Computed values

At the r²SCAN, quasi-harmonic to first order level, Ga₄HfMg₃Ni₈ (space group P6̄m2) shows an average linear CTE at 300 K (r2SCAN) of 13.2 ppm/K, a mean linear CTE (300–1000 K, r2SCAN) of 13.8 ppm/K, a Grüneisen γ (300 K, r²SCAN) of 1.49 and a constant-volume thermal pressure coefficient at 300 K from the r2SCAN functional of 4.19 MPa/K.

According to r²SCAN, the (10-1) surface of Sr3CaY2MgSn5O18 (space group P21/m) has a VBM depth below vacuum of 6.46 eV.

According to HSE06+D3, SeSn (space group R3̄m) has a crystal density of 6.12 g/cm³. As measured, SeSn (Pnma) has a density of 6.17 g/cm³ (273 K).

At the r²SCAN level, AlGa₂N₃ (space group P3m1) (temperature: 300) shows a max. principal κL (300 K, BTE, r2SCAN) of 145.52 W/m·K, a mean κ_lat at 300 K with no phonon–isotope scattering (r2SCAN phonon BTE) of 136.33 W/m·K, a 4ph scattering rate Γ_4ph normalised by the total rate for heat-carrying modes at 300 K (BTE with r2SCAN force constants) of 3.0 %, a r2SCAN BTE mean free path Λ50 at 50% thermal conductivity accumulation at 300 K of 196.0 nm, an a-axis lattice thermal conductivity at 300 K (r2SCAN, phonon BTE) of 145.52 W/m·K and a b-axis κl at T = 300 K obtained by solving the BTE with the r²SCAN functional of 145.52 W/m·K.

According to r²SCAN, CdLaO₄Sc (space group Pnma) has a ΔEf of -3.02 eV atom⁻¹.

At the Boltzmann transport with scattering in proportion to the density of states (r²SCAN's bands fitted to HSE06's, with spin-orbit coupling) level, Bi₂Te₃ (space group P3̄m1) (temperature: 600, bands: hse06) shows a thermopower of the undoped material at 600 K with DOS-proportional scattering of -146 μV/K.

According to r²SCAN+rVV10, As₂SnTe₄ (space group R3̄m) (remark: with spin-orbit coupling) has a formation energy with respect to competing phases of 31 meV per atom.

At the HSE06 level, SnO (space group Cmce) shows a calculated Eg^dir of 2.44 eV. In experiments on SnO (P4/nmm), the smallest direct gap is 2.5 eV.